Computed values

a collision-limit estimate on PBE0-D3(BJ) gives the gas-phase reaction Ru(CO)4(thf) → Ru(CO)3(thf) + CO (thf: tetrahydrofuran) (remark: not checked against measurements) a log10 of an upper bound on the high-pressure rate constant in s⁻¹ (200 °C) of 5.2, a log10 of an upper bound on the high-pressure rate constant in s⁻¹ (300 °C) of 7.4 and a log10 of an upper bound on the high-pressure rate constant in s⁻¹ (400 °C) of 8.9.
a collision-limit estimate on PBE0-D3(BJ) gives the gas-phase reaction AuMe3(PEt3) → AuMe3 + PEt3 (remark: not checked against measurements) a log10 of an upper bound on the high-pressure rate constant in s⁻¹ (200 °C) of -1.4, a log10 of an upper bound on the high-pressure rate constant in s⁻¹ (300 °C) of 2.3 and a log10 of an upper bound on the high-pressure rate constant in s⁻¹ (400 °C) of 4.8.